Compound  System  Method  Result
NH2NH adsorbed on Ru(0001) precovered with 0.6 cymene per nm²  1.59 nm² cell, cymene: p-cymene  rev-vdW-DF2  shortest interfacial N–Ru bond, adsorbate N to surface Ru 2.11 Å; internal N-H bond length of the adsorbate 1.03 Å; N–N bond distance in the adsorbate 1.45 Å
NH2 adsorbed on bare RuAl(110)  coverage 1.00 per nm², intact  vdW-DF2  closest bonding distance of adsorbate N to surface Ru 2.17 Å